DFT results

GGA-PBEsol run on Pca2₁ HfO₂ with 12.5% B on cation sites, compensated by vacancies on 3.12% of O sites, relaxed lattice parameters and positions (zero stress), one Hf₂₈B₄O₆₂ SQS, no configurational averaging finished: average low-frequency dielectric constant at constant strain = 21.0, long-axis (a) static dielectric constant, strain-clamped = 18.2, strain-clamped static dielectric constant ε_bb = 21.5, ε_cc(0) at fixed strain, c being the polar axis = 23.2
ωB97M-V//ωB97X-D3(BJ) run on gas-phase AlCl₂⁺ production via e⁻ + AlCl₂(OSiH₃) → AlCl₂⁺ + SiH₃O + 2e⁻ (remark: not checked against measurements) finished: thermodynamic threshold (T = 0 K) = 13.44 eV
RPBE + Boltzmann transport with electron-phonon scattering run on YAu₂ (I4/mmm) (remark: the same calculation in r2SCAN missed its lab check on Hall coefficients for a constant mean free path; the functionals disagree on the Hall coefficient's sign) finished: normal Hall coefficient at 295 K (low field along a, negative for n-type conduction) = -1.44 ×10⁻¹⁰ m³/C, ordinary weak-field Hall coefficient at 295 K with the field along the c axis (negative for electron-like carriers) = 2.29 ×10⁻¹⁰ m³/C, directional mean of the ordinary Hall coefficient for ω_cτ ≪ 1 at 295 K (R_H < 0 for electrons) = -0.198 ×10⁻¹⁰ m³/C
rev-vdW-DF2 run on reaction Ir(hfac)(CO)2* + H* → Ir(CO)2* + Hhfac* on Ir(111), Hhfac: hexafluoroacetylacetone (enol), hfac: hexafluoroacetylacetonate (remark: this method missed its lab check; the saddle is only one stage's, and another may be higher; DFT didn't follow the whole path) finished: reaction barrier referenced to the separately adsorbed reactants = 1.01 eV
r2SCAN+rVV10 run on tetragonal (P4mm) BaTiO₃(001) sandwiched between SrO-terminated SrRuO₃(001) electrodes under short-circuit conditions, single-domain TiO₂-terminated slab at -2% biaxial misfit strain, 17 cation layers thick, cubic perovskite SrRuO₃ constrained to the slab's in-plane lattice, abrupt contacts, polarization directed away from the contact where layer numbering starts (remark: not checked against measurements) finished: cation–anion polar displacement along the film normal in cation plane 1 = 0.14 Å, cation–anion polar displacement along the film normal in cation plane 2 = 0.14 Å, cation–anion polar displacement along the film normal in cation plane 3 = 0.15 Å, cation–anion polar displacement along the film normal in cation plane 4 = 0.13 Å, cation–anion polar displacement along the film normal in cation plane 5 = 0.15 Å, cation–anion polar displacement along the film normal in cation plane 6 = 0.13 Å
r2SCAN+rVV10 run on Si(100)-(2×1), with one NH2 and one H on each dimer, and every NH2 on the same side of the row, band of the N-H stretch of weakly hydrogen-bonded NH bonded to two Si (one mode per cell) at the reacting site after the step N-H* + SiMe3(NMe2) → N-SiMe3* + HNMe2, 1.2 nm² cell (remark: not checked against measurements; this method's intensities are noisy on Si and Ge, and weak ones by twofold or more; the product may have lower forms) finished: I_IR per cell (E ⊥ surface) = 0.0 km/mol
r²SCAN run on monoclinic (P21/c) Hf0.5Zr0.5O2 with Ga on 3.12% of the cation sites, Sc on 3.12% of the cation sites and compensating vacancies on 1.56% of the O sites, stress-free, one quasi-random Hf15Zr15GaScO63 cell (remark: not checked against measurements) finished: energy relative to the polar orthorhombic Pca2_1 phase = -53.7 meV per formula unit
rev-vdW-DF2 run on gaseous Mo4F20 in the saturated vapor over solid Mo4F20, molecular crystal, sp. gr. C2/m, Z(primitive) = 1 (remark: this method missed its lab check on differences between like compounds; melting and decomposition are ignored; the crystal's vibrations may need more k-points; a very soft mode may overstate the entropy and pressure; this functional's sublimation energies depend on the pseudopotentials) finished: mole fraction in the saturated vapor at a total pressure of 1 Torr = 1